{"formula": "orthorhombic Cr2TiSnO8", "sg": "Imm2", "xc": "r2SCAN+U", "total magnetic moment per atom [μB per atom]": 0.3}
{"formula": "RbPaSe3", "sg": "Pm-3m", "xc": "r2SCAN+rVV10", "total magnetic moment per atom [μB per atom]": 0.0}
{"formula": "rhombohedral MnIrF6", "sg": "R-3", "xc": "r²SCAN", "total magnetic moment per atom [μB per atom]": 0.5}
{"formula": "monoclinic magnesium iodate", "sg": "P2_1", "xc": "PBE0", "total magnetic moment per atom [μB per atom]": 0.0}